First-principles data

According to r2SCAN, trigonal V₂W₄Mo₃ intermetallic (space group P3̄m1) has a CIE L* of 80, a CIE a* of 2, a CIE 1976 b* coordinate of 1 and a CIELAB chroma C* of 2.

At the r2SCAN level, rhombohedral K₂SnTeO₆ (space group R3) shows an electron effective mass mn* (density of states) of 0.49 m_e, an effective conduction band density of states (300 K) of 8.7e+18 cm⁻³, an energy offset of the second conduction band from the first of 3.04 eV, a hole mass of 17 m_e, an effective hole mass for density of states calculations of 34 m_e and a valence-band effective DOS at 300 K of 4.9e+21 cm⁻³.

According to HSE06, orthorhombic CrF₅ (chromium(V) fluoride) (space group P2₁2₁2₁) has a calculated minimum direct band gap of 3.17 eV.

According to r²SCAN+U, tetragonal aluminum plutonium americium oxide Al₂PuAmO₆ (space group I4̄2m) has a (ρλ)_max (worst transport axis) of 155 ×10⁻¹⁶ Ω m² and a spin polarization P of the electric current of 100 %.

According to r2SCAN, cubic potassium barium cobalt hydride KBaCoH₆ (space group F4̄3m) has a valence-band separation Ev1 − Ev2 of 0.00 eV.

At the r²SCAN+rVV10 level, rhombohedral potassium lead indium bromide KPb₂InBr₆ (space group R3) shows a K 3p electron count per atom (filled states) of 6.0, a centre of gravity of the occupied K 3p states with respect to the top of the valence band of -12.84 eV, a Pb 6s electron count per atom (filled states) of 2.0, a centre of gravity of the occupied Pb 6s states with respect to the top of the valence band of -6.89 eV, a Pb 6p electron count per atom (filled states) of 1.4 and an In 5s electron count per atom (filled states) of 2.0.

At the r²SCAN+rVV10 level, monoclinic rubidium lead yttrium telluride RbPbYTe₃ (space group P2₁/m) shows an energy above the convex hull of 83 meV per atom, a cohesive energy of 3.82 eV atom⁻¹, a density ρ of 5.43 g/cm^3 and a ΔHf (incl. SOC) of -1.167 eV atom⁻¹.

At the r²SCAN+U level, orthorhombic copper magnesium manganese oxide CuMg₁₄MnO₁₆ (space group Pmmm) shows a site-projected magnetic moment of Cu of -0.47 Bohr magnetons and a site-projected magnetic moment of Mn of 3.95 Bohr magnetons.

At the r2SCAN level, orthorhombic nickel palladium arsenide NiPd₃As₂ (space group Ibam) shows a 3d-projected local density of states at the Fermi level per eV per nickel atom of 0.85, a 4d-projected local density of states at the Fermi level per eV per palladium atom of 0.42, a 4s-projected local density of states at the Fermi level per eV per arsenic atom of 0.12 and a 4p-projected local density of states at the Fermi level per eV per arsenic atom of 0.59.

According to HSE06, monoclinic strontium indium arsenide Sr₃In₂As₄ (space group C2/m) has a calculated bandgap energy of 0.70 eV.

According to r2SCAN, cubic cobalt manganese sulfide CoMn₅S₈ (space group F4̄3m) has an average QTAIM atomic volume of Co of 13.1 Å^3, an average QTAIM atomic volume of Mn of 10.6 Å^3 and an average QTAIM atomic volume of S of 23.3 Å^3.

According to r2SCAN, hexagonal Nb₄InC₂N (space group P6̄m2) has an average interband ε₂ between 800 and 2500 nm of 31.

At the r2SCAN level, cubic Sr₃Pd₆Ga₂ intermetallic (space group Im3̄m) shows a Pd–Ga nearest-neighbor distance of 2.61 Å and a Sr–Pd nearest-neighbor distance of 3.12 Å.

At the r²SCAN+rVV10 level, Tl3Pb2NpTe6 (space group C2/m) shows a Np spin moment magnitude (with SOC) of 3.10 Bohr magnetons and a net spin magnetic moment including spin–orbit interaction of 2.79 μB per formula unit.

According to r2SCAN, tetragonal Y₃PN₅ (space group I4/mcm) has a R at λ = 450 nm of 16 %, a R at λ = 550 nm of 14 %, a R at λ = 633 nm of 10 % and a R at λ = 650 nm of 9 %.

According to r²SCAN+U, monoclinic rubidium potassium plutonium bromide RbK₂PuBr₆ (space group P2₁/c) has a Pu–Br nearest-neighbor distance of 2.87 Å, a K–Br nearest-neighbor distance of 3.30 Å and a Rb–Br nearest-neighbor distance of 3.31 Å.

At the r²SCAN+rVV10 level, triclinic C₄H₈MgN₂O₈S (space group P1̄) shows an average QTAIM atomic volume of N of 15.9 Å^3, an average QTAIM atomic volume of H of 1.8 Å^3, an average QTAIM atomic volume of Mg of 4.6 Å^3, an average QTAIM atomic volume of C of 6.5 Å^3, an average QTAIM atomic volume of O of 17.2 Å^3 and an average QTAIM atomic volume of S of 19.7 Å^3.

At the HSE06 level, trigonal thallium cerium vanadium chloride TlCeVCl₆ (space group P3̄1c) shows a maximum absolute site-projected moment within V spheres of 2.50 Bohr magnetons and a maximum absolute site-projected moment within Ce spheres of 0.99 Bohr magnetons.

According to r²SCAN+U shifted to the HSE06 gap, tetragonal strontium lanthanum iron oxide SrLa₂Fe₂O₇ (space group I4mm) has a n∞ of 2.17, a high-frequency dielectric constant of 4.70, an optical constant n at 589 nm of 2.24, an optical anisotropy Δn in the long-wavelength limit of 0.004, a refractive-index anisotropy at 589 nm of 0.001 and a reciprocal dispersive power of 22.

According to r2SCAN, tetragonal Sr₂AlO₃F (space group P4/nmm) has a pressure derivative of the band gap of 42.1 meV/GPa, a calculated hydrostatic deformation potential of the gap (dE_g/dlnV) of -4.91 eV, a calculated volume deformation potential of the minimum direct band gap of -5.16 eV and a bulk modulus B of 117 GPa.

At the HSE06 level, monoclinic cesium rhenium chloride CsReCl₆ (space group C2/c) shows a calculated bandgap energy of 0.77 eV.

According to r2SCAN, tetragonal LaTaN₂S (space group P4mm) has a Ta–N nearest-neighbor distance of 2.05 Å, a Ta–S nearest-neighbor distance of 2.36 Å and a La–N nearest-neighbor distance of 2.44 Å.

According to r2SCAN, monoclinic Tl₂TiCl₂F₄ (space group C2/m) has an energy above the convex hull of 29 meV per atom, a cohesive energy of 4.19 eV atom⁻¹, a density ρ of 5.45 g/cm^3 and a ΔHf (incl. SOC) of -2.484 eV atom⁻¹.

At the r2SCAN level, rhombohedral Ti₃Pd₂In₂ intermetallic (space group R3̄m) shows an unscreened free-electron (Drude) plasma energy of 2.36 eV, a lowest principal unscreened plasma frequency of 2.28 eV, an energy of the lowest-lying plasmon of 12.71 eV, a solar absorptance of an opaque sample of 47 %, a visible light transmittance of a 10 nm film of 25 % and a spectral width of the indefinite-permittivity range of 0.00 eV.